Simulation summary

Q: What does r2SCAN (VASP) give for B substituting for Ge at the (111) coherent twin boundary in germanium (Ge) in Fd-3m (charge state 0, with its electron or hole retained, as under heavy doping)?
A: The relaxation volume far from the fault is -22.3 Å3.

Q: What does r2SCAN give for a Pt dopant on a Ti site in titanium disilicide (TiSi$_2$) in Fddd (axes labelled so that c > b > a)?
A: The relaxation volume V$_{rel}$ calculated with a supercell of 192 lattice sites is -1.7 Å3, the nearest defect atom–Si distance is 2.57 angstrom and the Bader net charge of the platinum atom forming the defect is -1.21 e.

Task: estimate the HSE06 result for F on O's site next to interstitial H in alpha-quartz GeO2 in P3121 (in its lowest form at each charge) (remark: the pair may not be bound; energies and stresses disagree on it; not checked against measurements).
Answer: relaxation volume ΔV$_{rel}$ of the +2 charge state, Fermi energy at the valence band edge -4.4 Å3 and defect relaxation volume in charge state +2 at E$_F$ = E$_{CBM}$ 13.6 Å3

Task: estimate the HSE06 result for a H interstitial defect in cubic boron arsenide in F-43m (lowest-energy structure taken separately for each charge) (remark: not checked against measurements).
Answer: relaxation volume ΔV$_{rel}$ of the +1 charge state, Fermi energy at the valence band edge 7.6 Å3, defect relaxation volume in charge state +1 at E$_F$ = E$_{CBM}$ 6.5 Å3, minimum dE_f/dε over defect orientations for biaxial tensile strain in the (001) plane, q = +1, E$_F$ at the VBM -110 meV/%, upper bound over defect orientations of the formation energy change per unit tensile biaxial strain in the (001) plane, charge +1, Fermi level at VBM -103 meV/%, rate of change of the formation energy with uniaxial-stress tensile strain along [110], q = +1, Fermi energy at the valence band edge, lowest value over orientations -82 meV/% and max. dE_f/dε over orientations (uniaxial stress ∥ [110], tensile ε > 0, q = +1, E$_F$ = E$_{VBM}$) -25 meV/%

Q: What does RPBE give for a P dopant on a Sc site in L12 scandium trialuminide (remark: not checked against measurements)?
A: The V$_{rel}$ is 4.3 Å3, the lower bound over defect orientations of the formation energy change per unit tensile biaxial strain in the (001) plane is -72 meV/%, the max. slope of formation energy vs. (001) in-plane biaxial tensile strain across orientational variants of the defect is -17 meV/%, the rate of change of the formation energy with uniaxial-stress tensile strain along [100], lowest value over orientations is -30 meV/% and the strain sensitivity of the defect formation energy under [100] uniaxial tensile stress, signed maximum over orientations is 16 meV/%.

Task: estimate the r2SCAN (VASP) result for Al substituting for Si at the (111) coherent twin boundary in silicon (Si) in Fd-3m (charge state 0, with its electron or hole retained, as under heavy doping).
Answer: relaxation volume far from the fault 5.3 Å3

Task: estimate the DD-r2SCAN result for N on P's site next to interstitial H in zinc-blende GaP in F-43m (in its lowest form at each charge) (remark: not checked against measurements).
Answer: relaxation volume in charge state 0 -6.6 Å3, strain derivative of the formation energy in charge state 0 under tensile biaxial strain in the (001) plane 43 meV/%, minimum ∂E$_{form}$/∂ε over orientations, uniaxial tension along [110] with lateral relaxation, charge state 0 -29 meV/% and strain derivative of the defect formation energy for uniaxial stress along [110] (tensile strain positive), charge state 0, maximum over defect orientations 71 meV/%

Q: What does HSE06 give for S on O's site in MgO in Fm-3m (in its lowest form at each charge) (remark: not checked against measurements)?
A: The relaxation volume ΔV$_{rel}$ of the +2 charge state, Fermi energy at the valence band edge is 21.2 Å3, the defect relaxation volume in charge state +2 at E$_F$ = E$_{CBM}$ is 41.9 Å3, the minimum dE_f/dε over defect orientations for biaxial tensile strain in the (001) plane, q = +2, E$_F$ at the VBM is -320 meV/%, the upper bound over defect orientations of the formation energy change per unit tensile biaxial strain in the (001) plane, charge +2, Fermi level at VBM is -292 meV/%, the rate of change of the formation energy with uniaxial-stress tensile strain along [110], q = +2, Fermi energy at the valence band edge, lowest value over orientations is -261 meV/% and the max. dE_f/dε over orientations (uniaxial stress ∥ [110], tensile ε > 0, q = +2, E$_F$ = E$_{VBM}$) is -43 meV/%.

Q: What does RPBE give for Zn on Rh's site next to a vacancy of Rh in Rh in Fm-3m (in the lowest form on its migration path) (remark: a rival form or path lies close; the same calculation in PBEsol missed its lab check)?
A: The V$_{rel}$ is -4.4 Å3.

Task: estimate the RPBE result for interstitial N (N$_{\mathrm{i}}$) diffusion in cobalt (Co) in Fm-3m (ferromagnetic, highest transition state on the 3D diffusion path, N with 4 Co neighbors) (remark: rough, from a coarse k-mesh).
Answer: V$_{rel}$ 7.8 Å3

Task: estimate the DD-r2SCAN result for C on Si's site in beta-Si3N4 in P63/m (in its lowest form at each charge) (remark: not checked against measurements).
Answer: relaxation volume ΔV$_{rel}$ of the +1 charge state, Fermi energy at the valence band edge -4.7 Å3 and defect relaxation volume in charge state +1 at E$_F$ = E$_{CBM}$ -2.4 Å3

Q: What does r2SCAN give for Co vacancy hopping in cobalt disilicide (CoSi$_2$) in Fm-3m (diffusion of the material's own atoms)?
A: The relaxation volume in the lowest-energy state is -3.7 Å3 and the transition-state relaxation volume is 2.9 Å3.

Q: What does PBEsol give for interstitial Mg in C in Fd-3m (in the lowest form on its migration path) (remark: the same calculation in r2SCAN missed its lab check)?
A: The relaxation volume ΔV$_{rel}$ of the +2 charge state, Fermi energy at the valence band edge is 14.4 Å3 and the defect relaxation volume in charge state +2 at E$_F$ = E$_{CBM}$ is 16.0 Å3.

Q: What does HSE06 give for interstitial Ga in anatase TiO2 in I41/amd (in the lowest form on its migration path) (remark: not checked against measurements)?
A: The relaxation volume ΔV$_{rel}$ of the +3 charge state, Fermi energy at the valence band edge is 11.8 Å3 and the defect relaxation volume in charge state +3 at E$_F$ = E$_{CBM}$ is 11.2 Å3.

Q: What does r2SCAN give for a Li dopant on an Al site in B2 ruthenium aluminide (remark: not checked against measurements)?
A: The V$_{rel}$ is -1.5 Å3, the biaxial strain coefficient of the formation energy, (001) plane, tensile strain positive is 22 meV/% and the slope of defect formation energy vs. axial tensile strain, uniaxial stress in the [100] direction is 7 meV/%.

Q: What does r2SCAN give for a W dopant on a Si site in dinickel silicide (Ni$_2$Si) in Pnma?
A: The relaxation volume V$_{rel}$ calculated with a supercell of 192 lattice sites is 6.2 Å3, the nearest defect atom–Ni distance is 2.40 angstrom, the distance of the W defect atom from the centre of its site is 0.17 angstrom and the Bader net charge of the tungsten atom forming the defect is 0.82 e.